DFT results

ZrSiO4 (C2); GGA-PBEsol; average distance between Zr and its 4 nearest neighbours 1.946 Å
Zr₃Si₃N₈ (Pm, #6); GGA-PBE; average distance between Zr and its 4 nearest neighbours 2.058 Å